Calculated properties

With HSE06 on r2SCAN geometries, we obtain for the recoil ejection of Br from the surface of H/Si(100)-(2×1) (1 H per dimer atom, then H → Br at 0.8 nm⁻²) (1.18 nm² slab at 0 K, outermost Br launched along the outward normal, 1 bond to substrate Si) (remark: the same calculation in r2SCAN missed its lab check on differences between elements' cohesive energies) a neutral Br removal energy at frozen geometry of 3.62 eV.